aqueous [Ru(C10H12N2O8)(H2O)]²⁻, octahedral, singlet, ligand bound by 2 amine N and 3 carboxyl O; ligand, in any protonation state: ethylenediaminetetraacetate
functional: ωB97M-V/SMD//B3LYP-D4 with no outer waters
lowest Ru–N_amine Wiberg bond index: 0.35
maximum Wiberg bond index between Ru and ligand amine N: 0.41
min. WBI, Ru–O(ligand carboxyl): 0.30
highest Ru–O(carboxyl) Wiberg bond order: 0.32
Ru–OH₂ bond order (Wiberg): 0.25